[PBEsol0] Sc2CdO4 (R3m), on the lattice of Sc2ZnO4: calculated lowest direct bandgap = 4.659 eV
[r2SCAN+D3(BJ)] PtNa2I6 (R-3), -1.5% uniaxial strain along [11-20]: strain energy Es = 0.540 meV per atom, uniaxial stress (+ tensile, − compressive) = -0.332 GPa
[LAK] MoAg (Amm2): density of states within about 0.2 eV of the Fermi energy = 0.556 states/eV per atom
[r²SCAN] PtBa4P (P2/m): minimum first-shell distance around P = 3.146 Å, longest P–neighbour distance in the first coordination sphere = 3.175 Å